Calculations on Ca2Co3Au (R-3m) (+1% biaxial strain in the (10-10) plane) with LDA yield a N(E) within ~0.2 eV of E_F of 0.884 states/eV per atom, a spin polarization near the Fermi level of -60.57 % and a maximum spin magnetic moment on a single atom of 1.377 Bohr magnetons.
Calculations on C15 TaCr₂ (-1% uniaxial strain along [111]) with LAK yield a N(E) within ~0.2 eV of E_F of 0.781 states/eV per atom, a total energy per atom referenced to zero strain of 1.177 meV/atom and a uniaxial stress (+ tensile, − compressive) of -2.621 GPa.
Calculations on LaPt4Ag (P-6m2) with r2SCAN+SOC yield a N(E) within ~0.2 eV of E_F of 0.639 states/eV per atom.
Calculations on Zr₆PtPd (Pm3̄) with TM yield a N(E) within ~0.2 eV of E_F of 1.177 states/eV per atom.
Calculations on SrRuIrSi₂ (I4̄m2) with r²SCAN yield a N(E) within ~0.2 eV of E_F of 0.419 states/eV per atom, a direction-averaged ω_p of 3.960 eV, a bare in-plane plasma frequency ω_p,ab of 3.452 eV, a c-axis unscreened plasma energy of 4.817 eV, an orientationally averaged ρλ figure of merit of 16.87 10⁻¹⁶ Ω m² and a ρ_0λ within the basal plane of 21.18 10⁻¹⁶ Ω m².
With HSE06, we obtain for MgTa₂Ti (P4/mmm) a N(E) within ~0.2 eV of E_F of 0.748 states/eV per atom, a mean Fermi velocity ⟨v_F⟩ of 2.703 10⁵ m/s, a C11 of 188.4 GPa, a C12 of 90.27 GPa, a C13 of 88.55 GPa and a C33 of 203.4 GPa.
Calculations on LiZrCu4 (F-43m) with r²SCAN yield a N(E) within ~0.2 eV of E_F of 0.558 states/eV per atom.
With BEEF-vdW, we obtain for TaAu2 (I4/mmm) (on the lattice of HfAu2) a N(E) within ~0.2 eV of E_F of 0.882 states/eV per atom and a mean Fermi velocity ⟨v_F⟩ of 3.405 10⁵ m/s.
Calculations on ordered ZrS₁.₅Te₀.₅ (P3m1) (-0.5% biaxial strain in the (0001) plane) with TM yield a N(E) within ~0.2 eV of E_F of 0.244 states/eV per atom.
Calculations on BaIr2Ni (R3m) with HISS yield a N(E) within ~0.2 eV of E_F of 0.465 states/eV per atom and a mean Fermi velocity ⟨v_F⟩ of 1.193 10⁵ m/s.
Calculations on SrMg₂In (F4̄3m) with LDA (VWN) (remark: doubtful) yield a N(E) within ~0.2 eV of E_F of 0.447 states/eV per atom and a mean Fermi velocity ⟨v_F⟩ of 6.890 10⁵ m/s.
With r²SCAN, we obtain for PdAgO₂ (Pmna) a N(E) within ~0.2 eV of E_F of 0.498 states/eV per atom.
With HSE06, we obtain for Pt₃Ag (P6̄m2) a N(E) within ~0.2 eV of E_F of 0.732 states/eV per atom and a mean Fermi velocity ⟨v_F⟩ of 6.318 10⁵ m/s.
Calculations on TiPd (P2₁/m) with HSE06 yield a N(E) within ~0.2 eV of E_F of 0.770 states/eV per atom and a mean Fermi velocity ⟨v_F⟩ of 3.865 10⁵ m/s.
With r²SCAN, we obtain for LaPdSn (P6₃/mmc) a N(E) within ~0.2 eV of E_F of 0.787 states/eV per atom, a VRH shear modulus G of 26.81 GPa, a Young's modulus (Voigt–Reuss–Hill average) of 71.53 GPa, a Poisson's ratio (Hill) of 0.334, a longitudinal acoustic velocity (polycrystalline average) of 3.666 km s⁻¹ and a transverse elastic wave velocity in the polycrystal of 1.831 km s⁻¹.
With GGA-PBEsol, we obtain for L21 HfNi₂Ga a N(E) within ~0.2 eV of E_F of 0.699 states/eV per atom, a mean Fermi velocity ⟨v_F⟩ of 3.602 10⁵ m/s, a direction-averaged ω_p of 4.393 eV and an orientationally averaged ρλ figure of merit of 9.892 10⁻¹⁶ Ω m².